Calculated properties

Q: What does r2SCAN+U give for Sr3Fe2O6 (R-3c)?
A: The shear modulus is 64 GPa and the Young's modulus is 164 GPa.

Task: estimate the r2SCAN+rVV10 result for BaSrO2 (R-3m).
Answer: shear modulus 47 GPa and Young's modulus 120 GPa

Task: estimate the r2SCAN+U+rVV10 result for TiGeO3 (R-3).
Answer: shear modulus 29 GPa and Young's modulus 73 GPa

Task: estimate the GGA-PBEsol result for LaCoAl2 (Cmcm).
Answer: shear modulus 47 GPa and Young's modulus 118 GPa

Task: estimate the r²SCAN result for NaHf2N3 (Fddd).
Answer: shear modulus 145 GPa and Young's modulus 344 GPa

Task: estimate the r²SCAN result for W2AlB2 (Pmmn).
Answer: shear modulus 183 GPa and Young's modulus 450 GPa

Q: What does r2SCAN+rVV10 give for LiCuZn2Ga2Si6S6 (C2/m)?
A: The shear modulus is 37 GPa and the Young's modulus is 96 GPa.

Task: estimate the r²SCAN result for ZnRuN2 (I-42d).
Answer: shear modulus 66 GPa and Young's modulus 176 GPa

Task: estimate the r2SCAN+rVV10 result for CsCaSb (P4/nmm).
Answer: shear modulus 9 GPa and Young's modulus 24 GPa

Task: estimate the r2SCAN+rVV10 result for KBa2PCl2 (P-3m1).
Answer: shear modulus 16 GPa and Young's modulus 39 GPa

Task: estimate the r²SCAN result for ScTi2Tc4 (R-3m).
Answer: shear modulus 99 GPa and Young's modulus 255 GPa

Q: What does r²SCAN give for Hf4Pt4InSb3 (P-43m)?
A: The shear modulus is 45 GPa and the Young's modulus is 122 GPa.

Task: estimate the r2SCAN+rVV10 result for Sr6Yb2As2Te5 (R-3m).
Answer: shear modulus 23 GPa and Young's modulus 58 GPa

Task: estimate the r²SCAN result for Sr5Ga6O14 (Cmc21).
Answer: shear modulus 25 GPa and Young's modulus 68 GPa

Task: estimate the r²SCAN result for Ti2Co2AlSi (P21/m).
Answer: shear modulus 72 GPa and Young's modulus 184 GPa

Q: What does r²SCAN give for LiCuAl2S4 (Pc)?
A: The shear modulus is 30 GPa and the Young's modulus is 79 GPa.

Task: estimate the r²SCAN result for Nb3Cu (P4/nmm).
Answer: shear modulus 40 GPa and Young's modulus 110 GPa

Task: estimate the r²SCAN result for Cs2TeO3 (P321).
Answer: shear modulus 8 GPa and Young's modulus 21 GPa

Q: What does r²SCAN give for CsV4O10 (C2/m)?
A: The shear modulus is 33 GPa and the Young's modulus is 85 GPa.

Q: What does r2SCAN+rVV10 give for Mn2Ga2S5 (P-3m1)?
A: The shear modulus is 26 GPa and the Young's modulus is 65 GPa.

Task: estimate the r²SCAN result for ThPt2In (P63/mmc).
Answer: shear modulus 43 GPa and Young's modulus 118 GPa

Task: estimate the r2SCAN+U result for HgMoO4 (C2/c).
Answer: shear modulus 34 GPa and Young's modulus 89 GPa

Task: estimate the r²SCAN result for Mg14Rh6IrCu21 (P1).
Answer: shear modulus 49 GPa and Young's modulus 129 GPa

Task: estimate the r²SCAN result for InV6Se8 (P-3).
Answer: shear modulus 40 GPa and Young's modulus 97 GPa

Q: What does r2SCAN+D4 give for Li3Cu(C6H4O3N)4·4H2O (P1)?
A: The shear modulus is 8 GPa and the Young's modulus is 21 GPa.

Q: What does r2SCAN+rVV10 give for In2HfSe3 (C2/m)?
A: The shear modulus is 20 GPa and the Young's modulus is 51 GPa.

Q: What does r²SCAN give for MoOsIr2 (P2/m)?
A: The shear modulus is 221 GPa and the Young's modulus is 552 GPa.

Q: What does r²SCAN give for CdBeSe2 (Pna21)?
A: The shear modulus is 29 GPa and the Young's modulus is 76 GPa.

Q: What does r2SCAN+U give for Ba2Pt2O5 (P21/m)?
A: The shear modulus is 32 GPa and the Young's modulus is 83 GPa.

Q: What does r2SCAN+rVV10 give for Bi6WO12 (R-3)?
A: The shear modulus is 28 GPa and the Young's modulus is 75 GPa.

Task: estimate the r²SCAN result for Ni16Pt16Ge6Si24BAs (P1).
Answer: shear modulus 77 GPa and Young's modulus 202 GPa

Q: What does r2SCAN+rVV10 give for NaZnSbSe4 (I-4)?
A: The shear modulus is 9 GPa and the Young's modulus is 24 GPa.